gas-phase dissociative electron attachment e⁻ + (SiMe2O)3 → C5H15O3Si3 (SMILES C[Si]1O[Si](C)(C)O[Si](C)(C)O1) + CH3⁻, parent molecule: hexamethylcyclotrisiloxane / r2SCAN-D4//ωB97X-D3(BJ) (remark: not checked against measurements) / thermochemical threshold energy at 0 K 3.90 eV
zinc-blende GeSi, germanium-site cerium / r²SCAN / Bader charge of the Ce atom (defect charge +1) 1.42 e / Bader charge of the Ce atom (defect charge 0) 1.40 e / Bader charge of the Ce atom (defect charge -1) 1.41 e